Calculated properties

At the r2SCAN meta-GGA level, VRh2 in No. 62 shows a crystal density of 10.44 g/cm3, an energy relative to competing phases of 8 meV atom⁻¹, a cohesive energy (E_coh) of 5.61 eV/atom and an electronic density of states at the Fermi level N(E_F) of 0.80 per eV per atom. According to r2SCAN meta-GGA, Lu2MoO6 in C2/c has a crystal density of 8.21 g/cm3, an energy relative to competing phases of -31 meV atom⁻¹ and a cohesive energy (E_coh) of 6.65 eV/atom. At the r2SCAN meta-GGA level, Li2Tl in No. 63 shows a crystal density of 6.38 g/cm3, an energy relative to competing phases of -8 meV atom⁻¹, a cohesive energy (E_coh) of 2.02 eV/atom and an electronic density of states at the Fermi level N(E_F) of 0.27 per eV per atom. At the r2SCAN meta-GGA level, Na2Sr6Ni in No. 225 shows a crystal density of 2.48 g/cm3, an energy relative to competing phases of 31 meV atom⁻¹, a cohesive energy (E_coh) of 1.93 eV/atom and an electronic density of states at the Fermi level N(E_F) of 0.67 per eV per atom. According to r2SCAN meta-GGA, sapphire (Al2O3) has a crystal density of 3.99 g/cm3, an energy relative to competing phases of -313 meV atom⁻¹ and a cohesive energy (E_coh) of 6.45 eV/atom. In experiments on it, the density is 3970 kg/m³, or 3.97 g/cm³ (hexagonal) and the cohesive energy is 6.342 eV per atom (hexagonal, 0 K). At the r2SCAN meta-GGA level, cubic MgO2 shows a crystal density of 3.31 g/cm3, an energy relative to competing phases of 121 meV atom⁻¹ and a cohesive energy (E_coh) of 4.33 eV/atom. Experiment gives MgO2 (Pa-3) a density of 3.3 g/cm³ and a cohesive energy of 303.6 kcal/mol (single crystal, atomization enthalpy at 298.15 K). According to r2SCAN+rVV10, NaCa2IO6 in No. 14 has a crystal density of 4.33 g/cm3, an energy relative to competing phases of -38 meV atom⁻¹ and a cohesive energy (E_coh) of 4.46 eV/atom. According to r2SCAN meta-GGA, Th2Tl in No. 140 has a crystal density of 11.84 g/cm3, an energy relative to competing phases of 3 meV atom⁻¹, a cohesive energy (E_coh) of 4.82 eV/atom and an electronic density of states at the Fermi level N(E_F) of 0.84 per eV per atom. At the r2SCAN+rVV10 level, Sc4SiTe3 in P2/c shows a crystal density of 5.08 g/cm3, an energy relative to competing phases of 3 meV atom⁻¹, a cohesive energy (E_coh) of 4.90 eV/atom and an electronic density of states at the Fermi level N(E_F) of 0.45 per eV per atom. At the r2SCAN meta-GGA level, huttonite (ThSiO4) shows a crystal density of 7.21 g/cm3, an energy relative to competing phases of 13 meV atom⁻¹ and a cohesive energy (E_coh) of 7.28 eV/atom. When it is measured, the density is 7.1 g/cm³ (huttonite (monazite type), single crystal, natural mineral, specific gravity). At the r2SCAN meta-GGA level, Rh7Ir in Fm-3m shows a crystal density of 13.75 g/cm3, an energy relative to competing phases of 3 meV atom⁻¹, a cohesive energy (E_coh) of 5.66 eV/atom and an electronic density of states at the Fermi level N(E_F) of 1.22 per eV per atom. At the r2SCAN meta-GGA level, Zr5N2 in C2/c shows a crystal density of 6.62 g/cm3, an energy relative to competing phases of 17 meV atom⁻¹, a cohesive energy (E_coh) of 6.60 eV/atom and an electronic density of states at the Fermi level N(E_F) of 0.58 per eV per atom. According to r2SCAN meta-GGA, LiCo3Ga4 in No. 229 has a crystal density of 8.04 g/cm3, an energy relative to competing phases of 60 meV atom⁻¹, a cohesive energy (E_coh) of 3.57 eV/atom and an electronic density of states at the Fermi level N(E_F) of 0.35 per eV per atom. According to r2SCAN meta-GGA, Y3Zr2N4 in No. 164 has a crystal density of 6.13 g/cm3, an energy relative to competing phases of 45 meV atom⁻¹, a cohesive energy (E_coh) of 6.49 eV/atom and an electronic density of states at the Fermi level N(E_F) of 0.22 per eV per atom. At the r2SCAN meta-GGA level, BaMg3Ge2 in C2/m shows a crystal density of 3.96 g/cm3, an energy relative to competing phases of 46 meV atom⁻¹, a cohesive energy (E_coh) of 2.95 eV/atom and an electronic density of states at the Fermi level N(E_F) of 0.14 per eV per atom. At the r2SCAN+rVV10 level, V6AlGe in No. 200 shows a crystal density of 6.29 g/cm3, an energy relative to competing phases of 51 meV atom⁻¹, a cohesive energy (E_coh) of 4.96 eV/atom and an electronic density of states at the Fermi level N(E_F) of 1.09 per eV per atom.